Simulation summary

| compound | method | distance between the newly bonded Y and I atoms in the first product [Å] | first-product Mayer bond order for the newly created Y–I bond | first product's Hirshfeld charge on yttrium [e] | length of the newly formed H–C bond in the second product [Å] | Mayer bond index for the H-C bond formed in the second product |
|---|---|---|---|---|---|---|
| gas-phase protolysis YCp3 + HI → YCp2I + CpH | ωB97X-D3(BJ) | 2.84 | 0.93 | 0.55 | 1.11 | 0.92 |